Simulation summary

Within rVV10, an atomically thin sheet of SnGe3S2Se2 in Pm (1-layer) is found to have an E_f of -0.26 eV/atom.

ordered PdGe0.5Si0.5 in Pmn2_1 was studied in DFT-PBEsol, where its E_f equals -0.56 eV/atom.

Within MACE-MPA-0 (machine-learned potential), a sheet of 3R-NbSe2 in R3m (1 layer) (remark: doubtful: it includes the strain energy of another functional's geometry) is found to have an E_f of -0.85 eV/atom.

Within DFT-PBE, ordered InSb0.75P0.25 in P-43m is found to have an E_f of -0.12 eV/atom.

Within revPBE, ordered PtGe0.25Si0.75 in Pm (remark: doubtful: it includes the strain energy of another functional's geometry) is found to have an E_f of -0.57 eV/atom.

Sc2O3 in R-3c was studied in DFT-PBE (remark: doubtful: it includes the strain energy of another functional's geometry), where its E_f equals -3.59 eV/atom. In experiments on Sc2O3 (Ia-3), the formation enthalpy is -1906.7 kJ/mol (298 K).

In2GaAlSeS5 in P1 was studied in DFT-r2SCAN, where its E_f equals -0.81 eV/atom.

Within PBE+D3(BJ), an atomically thin sheet of Pb2Sn2S3Se3 in C2/m (1-layer) is found to have an E_f of -0.32 eV/atom.